Computed values

At the r2SCAN+rVV10 level, a near-interface V_O–H defect in an a-HfO₂/ML WS₂ stack (1.1 Å into the a-HfO₂ from interface 1) (remark: one site in one model; the passivant doesn't stay bonded at the defect; this method missed its lab check) shows an O–H bond length in charge state +3 of 1.013 Å, an ωe of the O-H stretch, charge state +3 of 2761 cm^-1, a harmonic ν̃(O–D) for defect charge +3 of 2010 cm^-1 and a ν_anh(O-D), charge +3 of 1724 cm^-1.